DFT results

Compound, Space group, Functional, Result
CdPtNiZn, I-4m2, PET-OMat-S (machine-learned potential), bulk modulus 139 GPa
AlScIrPt, F-43m, PET-MAD-S 1.6 (machine-learned potential), formation energy -1.12 eV/atom